Calculated properties

- Ta₉WRe₃Ru₂ (I4mm): hybrid DFT (HSE06) calculated bandgap 0.0 eV
- BaY₂ReIrH₁₂ (R3m): hybrid DFT (HSE06) calculated bandgap 1.9 eV
- Ba₂CeTiO₆ (Fm3̄m): DFT (PBEsol) calculated bandgap 2.3 eV
- Zr₃TiO₈ (P2₁): hybrid DFT (HSE06) calculated bandgap 4.0 eV